DFT results

At the scalar-relativistic PBE0 level, an isolated neutral Al–Ca atom pair (lowest state found, head-on (180° c.m. scattering), c.m. energies) (remark: not checked against measurements) shows a closest-approach distance at 1000 eV of 0.4255 Å and a closest-approach distance at 3000 eV of 0.264 Å.
At the CCSD(T)//ωB97X-D3(BJ) level, dissociative electron capture by gaseous GeHFCl to give GeFCl + H⁻ (remark: not checked against measurements) shows a thermochemical threshold Eth(0 K) of 0.44 eV.
At the r²SCAN+rVV10 level, polar orthorhombic (Pca21) HfO2 with Yb on 12.5% of the cation sites and compensating vacancies on 3.12% of the O sites (stress-free, one quasi-random Hf28Yb4O62 cell, uniform polarization reversal through the tetragonal structure) (remark: 4f levels left out) shows a VTS per cation of 33.51 Å3 and a calculated band-gap energy (at the transition state) of 4.5 eV.
According to LAK on r²SCAN geometries, a Zn atom (bonded to 4 O; 2.46 Å from the defect) at interstitial H (charge -1; as a hydroxyl; nearest metals Zn at 2.3 Å, Zn at 2.5 Å, In at 2.6 Å, In at 2.6 Å and Ga at 3.0 Å) in amorphous InGaZnO4 (cooled at 3 K/ps) (remark: such values missed their lab check; a learned potential made the glass; it may ionize in a larger cell; metals trap two of the electrons, and in HSE06 such forms are almost never as stable as charge +1) has a ⁶⁷Zn quadrupole coupling constant (C_Q) of -23.0 MHz.
According to optB88-vdW//r²SCAN+rVV10, the reaction O-[C4H12NSi]* + MoCp2H2 → O-MoH(C5H5)2* + [C4H12NSi]H (MoCp2H2 = bis(cyclopentadienyl)dihydridomolybdenum) at a full inhibitor layer of bis(dimethylamino)dimethylsilane (bound by SiMe2(NMe2)2 + H* → SiC4H12N* + C2H7N; 2.1 per nm²), less one molecule per cell, on a-SiO2 with a surface OH coverage of 4.1 per nm² (lateral cell area: 1.45 nm²) (remark: not checked against measurements; an unconfirmed saddle; one patch of a glass that a learned potential made; the reference layer relaxed to a lower form; the slab has a lower form) has an ETS − E(separated reactants) of 1.83 eV and an Ea from the adsorbed state of 2.85 eV.
At the r²SCAN+rVV10 level, tricarbonyl(1,3-cyclohexadiene)ruthenium adsorbed on a full inhibitor layer of trimethoxy(propyl)silane (bound by Si(nPr)(OMe)3 → SiC6H15O3* + ½ H2; 1.9 per nm²), less one molecule per cell, on clean ruthenium (0001) surface (lateral cell area: 1.57 nm²) (remark: not checked against measurements) shows a molecular adsorption energy (negative if bound) of -1.12 eV.
According to HSE06 on r²SCAN geometries, a Zn atom (bonded to 4 O at 1.95 to 2.08 Å) in a-InGaZnO (In:Ga:Zn = 3:1:2) (defect-free, melt-quenched sample 7) (remark: such values missed their lab check; a learned potential made the glass; the sign means little, as η is near 1) has a ⁶⁷Zn quadrupole coupling constant (C_Q) of -12.5 MHz.
At the r²SCAN+rVV10 level, the reaction N2H4 → NHNH2* + H* (dissociative adsorption) on pristine Mo(110) surface (1.12 nm² slab cell) (remark: not checked against measurements) shows a binding energy before reaction (negative if bound) of -1.89 eV and an energy of the product relative to the separated reactants of -3.22 eV.
At the HSE06 level, Fe on Ga's site next to a vacancy of Ga in wurtzite GaN [P63mc] (charge -2, spin 3, about C1 symmetry, nucleus: N with 3 Ga at 1.92 to 1.93 Å, 3.88 Å from the atom with the most spin) shows a smallest-magnitude principal value of the ¹⁴N hyperfine tensor of -0.13 MHz, a principal component of A(¹⁴N) with the second-largest magnitude of -0.27 MHz, a largest-magnitude principal value of the ¹⁴N hyperfine tensor of 19.2 MHz and a core contribution to A_iso(¹⁴N) of -6.58 MHz.
According to r²SCAN+rVV10, the removal of one surface atom as AlH3(g) on H-covered NiAl(110) at a coverage of 13.0 H atoms/nm², starting from the clean surface (lateral cell area of 0.92 nm²) (remark: not checked against measurements; an upper bound) has a ΔE_rem (minimum over sites found, any ligands supplied by the surface) of 3.64 eV.
According to PBEsol on r²SCAN+rVV10 geometries, a substrate-free ultrathin HfO2 film (polar orthorhombic Pmn21 parent phase, (110) orientation, 5 cation layers) (indexed with a = 3.4 Å, b = 5.1 Å, c = 3.8 Å, coverage of 2 H2O per 47 Å² on each surface) (remark: not checked against measurements; sensitive to the arrangement of H) has a size of the vacuum-level shift from one face to the other of 0.03 eV.
According to HSE06, a-In2O3 containing one excess H2O as molecular water or two hydroxyls (at a site beside a void where it rests at charge 0 as two hydroxyls, with O bonded to In at 2.15 Å, In at 2.17 Å, In at 2.19 Å, and O bonded to In at 2.14 Å, In at 2.17 Å) (remark: a learned potential made the glass; not checked against measurements, and a related check on crystals missed; one site in one model) has an E(2 OH) − E(intact molecule) of -0.95 eV.
According to PBEsol + Landauer transport, the Al-terminated θ-CuAl2(110) / about 10 Å of melt-quenched TaN / Al-terminated θ-CuAl2(110) junction (the lowest in energy of 3 small samples, listed from the bottom up, close-packed rows parallel) (remark: the same calculation in r2SCAN missed its lab check on sharp joins of pure metals; a learned potential made the glass) has a RA of 4.48 fΩ m², an average reflection probability R of 80.3 % and a Landauer conductance per unit area of 0.1795 ×10¹⁵ S/m².
At the ωB97M-V/SMD//B3LYP-D4 level, the first transition state in the aqueous cleavage of the Hf-N bond of Hf(OH)3-NH2 (a cluster model of the oxidised surface of a nitride of Hf) by HF2⁻ (3 further explicit waters, etchant at 1 mol/L, a path on which the metal first binds the new group; at this point: Hf-F forms) shows a Wiberg bond order between the central Hf and the leaving N of 0.33, an IAO net charge q(Hf) of the central atom of 1.72 e, an IAO charge on the leaving N of -0.80 e and a WBI(Hf–F, forming) of 0.11.
At the r²SCAN-D4/SMD//B3LYP-D4 with no outer waters level, the aqueous equilibrium [PbCl3]⁻ + Cl⁻ + H2O ⇌ [PbCl4(H2O)]²⁻ (remark: the same calculation in ωB97M-V/SMD missed its lab check; the method's mean absolute error on like measurements is 8.8 log units) shows a log K for binding at 25 °C of -3.8.
According to HSE06 on r²SCAN+rVV10 geometries, polar orthorhombic (Pca21) Hf0.5Zr0.5O2 with Si on 6.25% of the cation sites ((111) film at 0% biaxial strain, one quasi-random Hf15Zr15Si2O64 cell, uniform polarization reversal with oxygen crossing the cation planes, through Pbcm) has a calculated band-gap energy (at the transition state) of 5.5 eV.
At the r2SCAN level, chlorine atom replacing rhodium at the Σ3 [1-10](111) symmetric tilt grain boundary in RhAl of CsCl type (one segregated atom for every 0.61 nm² of boundary) (remark: not checked against measurements) shows a segregation energy at the most stable site, relative to a substitutional site in bulk RhAl (negative = favorable segregation) of -2.18 eV.
At the r²SCAN on r²SCAN+rVV10 geometries level, reacted H2O2 (split into 2 × OH (on Co)) on adsorbate-free Co(0001) (adsorbed at an areal density of 1.19/nm²) (remark: other products may be lower) shows an electron work function (EWF) with adsorbate of 3.99 eV.
At the r²SCAN+rVV10 level, AlCl3 on the fully Si–H terminated Si(111) surface (0.87 intact molecules per nm²) (remark: not checked against measurements) shows an E(adsorbate/surface) − E(surface) − ½E(Al2Cl6) of 0.10 eV.
At the r²SCAN+rVV10//rev-vdW-DF2 level, the elementary step *MoOBr3 → *MoOBr2 + *Br on tetragonal-phase MoSi2(110) with mixed Mo/Si termination (remark: this method puts whole depositions too far uphill) shows an energy of reaction with all species adsorbed separately of 0.07 eV.
At the optB88-vdW//r²SCAN+rVV10 level, the reaction N-H* + HfCp(OMe)3 → N-Hf(OMe)3* + CpH (HfCp(OMe)3 = (cyclopentadienyl)trimethoxohafnium) on amorphous Si3N4 surface with 4.3 NH2 nm⁻² and 4.3 NH nm⁻² (lateral cell area: 1.16 nm²) (remark: r2SCAN+rVV10 missed its lab check on barriers; its edge-sharing tetrahedra may be unusually reactive; one patch of a glass that a learned potential made; the slab has a lower form) shows an Ea from the adsorbed state of 1.14 eV and an ETS − E(separated reactants) of -0.17 eV.
According to r²SCAN+rVV10, a free-standing (01-11) film of 6 cation layers cut from hexagonal (P-3m1) La2O3 (indexed on a 3.9 × 3.9 × 6.1 Å cell, in-plane lattice relaxed, with areas as cut, bare) (remark: not checked against measurements) has a lower principal in-plane strain from the bulk's lattice (positive if tensile) of -1.89 %, a higher principal in-plane strain from the bulk's lattice (positive if tensile) of -0.87 % and an energy gained by relaxing the in-plane lattice of 7.2 meV per cation.
At the r²SCAN+rVV10 level, H2 adsorbed on a full inhibitor layer of bis(dimethylamino)dimethylsilane (bound by SiMe2(NMe2)2 + H* → SiC4H12N* + C2H7N; 3.1 per nm²) on a-Ta2O5 with a surface OH coverage of 4.7 per nm² (lateral cell area: 1.27 nm²) (remark: this method missed its lab check on layers' densities and losses; one patch of a glass that a learned potential made; the slab has a lower form) shows a molecular adsorption energy (negative if bound) of -0.03 eV.
At the ωB97M-V//ωB97X-D3(BJ) level, the gas-phase dissociation AlMe2(SiCl3)⁻ → AlMe2⁻ + SiCl3 (remark: not checked against measurements) shows a dissociation energy D_0 of 3.37 eV.
According to RPBE on rescaled rev-vdW-DF2 geometries, In in place of one Si atom in the top plane of the Si-terminated PtSi(011) surface (axes b < a < c) (remark: the same calculation in rev-vdW-DF2 missed its lab check on pure metals) has an E_subst for In replacing Si, with μ(In) = E(InH3, gas) − (3/2)E(H2, gas) and μ(Si) = E(solid Si) per atom of -2.03 eV and a segregation energy ΔE_seg referenced to a like site 5.1 Å beneath the surface (negative values favour this site) of -1.04 eV.
At the HISS level, a Si dangling bond (three O back bonds) near the interface of SiO2 with the polar faces of 4H-SiC (4.6 Å into the amorphous SiO2 from interface 1, the Si face, (0001), of 4H-SiC against SiO2, total charge 0, reaction: Si-H + H′2 → Si-H′ + HH′) (remark: one path at one site in one model; the same calculation in HSE06 missed its lab check) shows an activation energy of the forward reaction of 3.00 eV, a back-reaction barrier, Eb,rev of 2.98 eV and a ΔE_rxn of 0.02 eV.
At the HSE06 level, V_O near the a-SiO2/a-InGaZnO4 interface, model 2 (a-InGaZnO4 side, 4.2 Å from interface 1, site with 3 Ga nearest neighbors) (remark: one site in one model; this method missed its lab check) shows an isotropic HFCC (69Ga) of the atom with the largest spin population, charge state +1 of 1796.9 MHz.
According to r²SCAN+rVV10, a shorted capacitor of tetragonal (P4mm) BaTiO3 (001) between Rh(001) electrodes (17 cation planes thick, ending in BaO, fcc Rh strained to fit the film, abrupt single-domain model) (remark: the same calculation in HSE06 missed its lab check) has an electron barrier Φe at the interface with negative bound polarization charge of 0.36 eV, an n-type SBH (polarization into the interface) of 0.73 eV, a hole Schottky barrier height with polarization pointing away from the interface of 1.87 eV and a hole Schottky barrier height with polarization pointing toward the interface of 1.50 eV.
According to transition-state theory on optB88-vdW//r²SCAN+rVV10 (no better than guessing on published processes), the initial uptake of tricarbonyl(trimethylenemethane)ruthenium with no inhibitor on non-crystalline WO3 bearing 4.1 surface OH per nm² to mimic the native oxide of W metal in comparison with non-crystalline SiO2 bearing 4.1 surface OH per nm² (partial pressure of the precursor: 10 Pa) (remark: r2SCAN+rVV10 missed its lab check on sticking probabilities; first steps on ideal surfaces, not a film's selectivity; one patch of a glass that a learned potential made; the reference surface relaxed to a lower form; the slab has a lower form; this approach missed its lab check on selectivity) has a log10 of the uptake rate on oxidised W over that on SiO2 at 150 °C of -1.5.
According to scalar-relativistic r²SCAN, an isolated neutral Y–Pd atom pair (lowest electronic state obtained, classical binary collision, repulsive part of the potential only, palladium on yttrium at rest, incident energy in the lab frame) (remark: not checked against measurements) has a nuclear stopping cross section at 220 eV of 499 eV Å², a nuclear stopping cross section at 659 eV of 989 eV Å², a nuclear stopping cross section at 2197 eV of 1920 eV Å² and a nuclear stopping cross section at 6591 eV of 3030 eV Å².
According to PBE0-D3(BJ)//ωB97X-D3(BJ), the gas-phase ion-pair formation e⁻ + Pd(allyl)H → Pd(allyl)⁺ + H⁻ + e⁻ (remark: not checked against measurements) has a thermochemical threshold Eth(0 K) of 8.43 eV.
At the CCSD(T)//ωB97X-D3(BJ) level, the gas-phase dissociative ionization e⁻ + GaI3 → GaI2⁺ + I + 2 e⁻ (remark: not checked against measurements) shows a thermochemical threshold Eth(0 K) of 10.10 eV.